Simulation summary

[HSE06+SOC] GaSb0.5As0.5/Al0.4375Ga0.5625As0.25Sb0.75 heterojunction grown on InAs(001): electron barrier from the first layer into the second = 0.602 eV, hole barrier from the first layer into the second = 0.141 eV, theoretical first layer's gap = 0.299 eV, theoretical second layer's gap = 1.04 eV
[HSE06+SOC] Ga0.75In0.25N/In0.3125Al0.375Ga0.3125N heterojunction grown on Ga0.75In0.25N(10−10): electron barrier from the first layer into the second = 0.225 eV, theoretical first layer's gap = 2.27 eV, theoretical second layer's gap = 2.62 eV
[HSE06+SOC] Ga0.875Al0.125Sb/Al0.5625In0.4375As heterojunction grown on AlAs0.5Sb0.5(001): electron barrier from the first layer into the second = -0.343 eV, hole barrier from the first layer into the second = 1.06 eV, theoretical first layer's gap = 0.752 eV, theoretical second layer's gap = 1.47 eV
[HSE06+SOC] Cd0.875Zn0.125Se/Zn0.3125Cd0.6875S0.5625Se0.375Te0.0625 heterojunction grown on Zn0.25Cd0.75Se(001): electron barrier from the first layer into the second = 0.198 eV, hole barrier from the first layer into the second = 0.0689 eV, theoretical first layer's gap = 1.44 eV, theoretical second layer's gap = 1.70 eV
[a dielectric-dependent hybrid+SOC] Ca0.5Sr0.5SnO3/BaTiO3 heterojunction grown on BaTiO3(001) (remark: this method failed a lab check: barrier for electrons): electron barrier from the first layer into the second = -0.461 eV
[HSE06+SOC] Ga0.75In0.25As/Ga0.625In0.375As heterojunction grown on In0.125Al0.875As(001): electron barrier from the first layer into the second = -0.0787 eV, hole barrier from the first layer into the second = -0.0412 eV, theoretical first layer's gap = 0.908 eV, theoretical second layer's gap = 0.788 eV
[HSE06+SOC] Cd0.9375Zn0.0625Se/Mg0.6875Hg0.3125Se heterojunction grown on Zn0.375Cd0.625Se(001): electron barrier from the first layer into the second = 0.264 eV, hole barrier from the first layer into the second = 0.269 eV, theoretical first layer's gap = 1.38 eV, theoretical second layer's gap = 1.91 eV
[HSE06+SOC] GaSb/In0.1875Al0.8125As0.125Sb0.875 heterojunction grown on GaSb(001): electron barrier from the first layer into the second = 0.441 eV, hole barrier from the first layer into the second = 0.379 eV, theoretical first layer's gap = 0.589 eV, theoretical second layer's gap = 1.41 eV
[HSE06+SOC] Ga0.5625Al0.4375As/MgSe0.4375S0.5625 heterojunction grown on Ge(110) (remark: this method failed a lab check: barrier for electrons): electron barrier from the first layer into the second = -0.0395 eV
[HSE06+SOC] ZnO/Mg0.125Cd0.1875Zn0.6875O on ZnO(0001): electron barrier from the first layer into the second = -0.280 eV, theoretical first layer's gap = 2.47 eV, theoretical second layer's gap = 2.26 eV
[HSE06+SOC] Ga0.375In0.625As/Al0.4375In0.5625As heterojunction grown on InP(001): electron barrier from the first layer into the second = 0.512 eV, hole barrier from the first layer into the second = 0.246 eV, theoretical first layer's gap = 0.536 eV, theoretical second layer's gap = 1.29 eV
[HSE06+SOC] GaSb/InAs0.75P0.0625Sb0.1875 heterojunction grown on AlAs0.125Sb0.875(110): electron barrier from the first layer into the second = -0.826 eV, hole barrier from the first layer into the second = 0.407 eV, theoretical first layer's gap = 0.600 eV, theoretical second layer's gap = 0.182 eV
[HSE06+SOC] CdSe/Cd0.5625Hg0.4375Se heterojunction grown on CdSe(001): electron barrier from the first layer into the second = -0.520 eV, hole barrier from the first layer into the second = -0.258 eV, theoretical first layer's gap = 1.39 eV, theoretical second layer's gap = 0.610 eV
[HSE06+SOC] Zn0.4375Cd0.5625Se/Cd0.25Mg0.75S0.875Se0.125 on InP(001): electron barrier from the first layer into the second = 0.741 eV, hole barrier from the first layer into the second = 0.957 eV, theoretical first layer's gap = 1.68 eV, theoretical second layer's gap = 3.38 eV
[HSE06+SOC] MgTe/Mg0.25Cd0.75Te heterojunction grown on CdTe(110): electron barrier from the first layer into the second = -0.744 eV, hole barrier from the first layer into the second = -0.512 eV, theoretical first layer's gap = 2.89 eV, theoretical second layer's gap = 1.64 eV
[HSE06+SOC] In0.4375Al0.5Ga0.0625Sb/Al0.9375In0.0625Sb heterojunction grown on AlSb(110): electron barrier from the first layer into the second = 0.197 eV, hole barrier from the first layer into the second = 0.326 eV, theoretical first layer's gap = 0.956 eV, theoretical second layer's gap = 1.48 eV